{"formula": "amorphous InGaZnO4 (cooled at 270 K/ps)", "case": "H atom (neighbours Zn at 1.70 Å (which has 4 O); nearest O at 2.33 and 2.37 Å) with the most spin in its sphere at interstitial H (charge 0; as H on metal; nearest metals Zn at 1.7 Å, Ga at 2.4 Å, Zn at 2.5 Å, Ga at 2.8 Å and In at 3.0 Å)", "xc": "HSE06 on r2SCAN geometries", "remark": "a learned potential made the glass; the structure isn't a minimum in HSE06; this form is never the stable one in HSE06", "s-orbital spin population in the atom's PAW sphere [electrons]": 0.258}